Computed values

| compound | space group | functional | result |
|---|---|---|---|
| MgCrSiO$_{5}$ | C2/c, #15 | r²SCAN+U | first-neighbor distance r(Si–O) 1.62 Å; first-neighbor distance r(Cr–O) 1.84 Å; first-neighbor distance r(Mg–O) 2.04 Å |
| AgMgCrCl$_{6}$ | P$\bar{3}$1c, #163 | r²SCAN+U | energy above the convex hull 9 meV per atom; calculated density 3.28 g/cc |